Calculated properties

Fe1 La2 Te1 (R-3m), lattice fixed to that of La₂GaTe / PBEsol / longitudinal speed of sound in a polycrystal 2.711 km/s / transverse speed of sound in a polycrystal 1.207 km/s / elastic Debye temperature 128.7 K
BaCa3O4 (Pm-3m), on the lattice of SrCa3O4 / SevenNet-l3i5 (machine-learned potential) / longitudinal speed of sound in a polycrystal 6.843 km/s / transverse speed of sound in a polycrystal 3.752 km/s / elastic Debye temperature 503.4 K
ZrGa6 (Fm-3m) / PET-MAD-S 1.6 (machine-learned potential) / longitudinal speed of sound in a polycrystal 4.512 km/s / transverse speed of sound in a polycrystal 2.626 km/s / elastic Debye temperature 328.0 K
Cu4 Pd1 Sn1 (F-43m) / MACE-MPA-0 (machine-learned potential) / longitudinal speed of sound in a polycrystal 4.006 km/s / transverse speed of sound in a polycrystal 1.885 km/s / elastic Debye temperature 261.5 K
Mn1 Mo1 Ni2 (I4/mmm) / r2SCAN (remark: doubtful) / longitudinal speed of sound in a polycrystal 5.875 km/s / transverse speed of sound in a polycrystal 3.211 km/s / elastic Debye temperature 463.3 K
A15 iron (Pm-3n) / EAM (force field) / longitudinal speed of sound in a polycrystal 5.091 km/s / transverse speed of sound in a polycrystal 2.580 km/s / elastic Debye temperature 379.6 K [experiment: Fe (Im-3m): longitudinal speed of sound = 5957 m/s, or 5.957 km/s (293 K, soft iron), transverse speed of sound = 3224 m/s (293 K, soft iron); Fe (α, bcc, Im-3m): Debye temperature = 467 K]
half-Heusler NbIrGe (F-43m) / PET-OMat-S (machine-learned potential) / longitudinal speed of sound in a polycrystal 5.144 km/s / transverse speed of sound in a polycrystal 2.585 km/s / elastic Debye temperature 327.5 K
Al1 Fe1 Mg1 Nb1 (F-43m) / PET-OMat-S (machine-learned potential) / longitudinal speed of sound in a polycrystal 6.225 km/s / transverse speed of sound in a polycrystal 3.268 km/s / elastic Debye temperature 443.3 K
TiRh4Zn2Ge (I4mm) / PBEsol / longitudinal speed of sound in a polycrystal 5.558 km/s / transverse speed of sound in a polycrystal 2.720 km/s / elastic Debye temperature 382.4 K
quadruple perovskite YCr₄Cu₃O₁₂ / SevenNet-l3i5 (machine-learned potential) / longitudinal speed of sound in a polycrystal 7.283 km/s / transverse speed of sound in a polycrystal 3.690 km/s / elastic Debye temperature 569.3 K
Hf6 Mo1 Si1 (Pm-3) / PET-OMAD-S (machine-learned potential) / longitudinal speed of sound in a polycrystal 3.542 km/s / transverse speed of sound in a polycrystal 1.597 km/s / elastic Debye temperature 199.5 K
Co6 Ta1 Ti1 (Pmm2) / PBEsol / longitudinal speed of sound in a polycrystal 5.850 km/s / transverse speed of sound in a polycrystal 3.004 km/s / elastic Debye temperature 443.7 K
Sr3NiO4 (Pm-3m) / MACE-MPA-0 (machine-learned potential) (remark: not the ground state) / longitudinal speed of sound in a polycrystal 5.786 km/s / transverse speed of sound in a polycrystal 3.499 km/s / elastic Debye temperature 458.2 K
Rh3 W1 (Pm-3m) / HSE06 / longitudinal speed of sound in a polycrystal 6.146 km/s / transverse speed of sound in a polycrystal 3.423 km/s / elastic Debye temperature 472.4 K
WCu7 (Fm-3m) / r2SCAN / longitudinal speed of sound in a polycrystal 4.877 km/s / transverse speed of sound in a polycrystal 2.334 km/s / elastic Debye temperature 338.7 K
PtBr2 (Pa-3) / LDA (remark: doubtful: the cell is unstable against strain in DFT) / longitudinal speed of sound in a polycrystal 3.611 km/s / transverse speed of sound in a polycrystal 1.174 km/s / elastic Debye temperature 143.5 K
cubic double perovskite barium zinc tungstate / SevenNet-l3i5 (machine-learned potential) / longitudinal speed of sound in a polycrystal 4.983 km/s / transverse speed of sound in a polycrystal 2.463 km/s / elastic Debye temperature 340.9 K
Fe2 Ni1 Sn3 (Cmmm) / PBEsol / longitudinal speed of sound in a polycrystal 4.960 km/s / transverse speed of sound in a polycrystal 2.703 km/s / elastic Debye temperature 349.7 K
Cu7 Rh1 (Fm-3m) / PET-OMat-S (machine-learned potential) / longitudinal speed of sound in a polycrystal 4.919 km/s / transverse speed of sound in a polycrystal 2.384 km/s / elastic Debye temperature 346.4 K
Al4AsSb3 (Pc) / PET-OMat-S+D3(BJ) (machine-learned potential) / longitudinal speed of sound in a polycrystal 4.883 km/s / transverse speed of sound in a polycrystal 2.719 km/s / elastic Debye temperature 299.0 K
In1 Mn1 Pt1 Ti1 (F-43m) / PET-OMat-S (machine-learned potential) / longitudinal speed of sound in a polycrystal 4.206 km/s / transverse speed of sound in a polycrystal 2.062 km/s / elastic Debye temperature 276.3 K
TiMo15 (Pm-3m) / PBEsol / longitudinal speed of sound in a polycrystal 6.597 km/s / transverse speed of sound in a polycrystal 3.528 km/s / elastic Debye temperature 472.8 K
TiAgCo2 (P4/mmm) / r2SCAN (remark: doubtful) / longitudinal speed of sound in a polycrystal 5.669 km/s / transverse speed of sound in a polycrystal 3.249 km/s / elastic Debye temperature 455.3 K
Au3 Ti1 (Pm-3m) / MACE-MPA-0 (machine-learned potential) / longitudinal speed of sound in a polycrystal 3.299 km/s / transverse speed of sound in a polycrystal 1.218 km/s / elastic Debye temperature 157.8 K